Computed values

In the lab, Si3N4 (P63/m) shows a = 7.606, c = 2.909 Å (β) and a density of 3.19 g/cm³ (β, hexagonal, theoretical density). According to DFT (PBEsol), beta-silicon nitride (P6₃/m) has a length of lattice vector a of 7.625 Å, a lattice constant c of 2.910 Å, a mass density of 3.179 g cm⁻³, a mean nearest-neighbor separation of 1.736 Å, a minimum first-shell coordination distance d_min of Si of 1.733 Å and a longest Si bond length in the first coordination shell of 1.741 Å.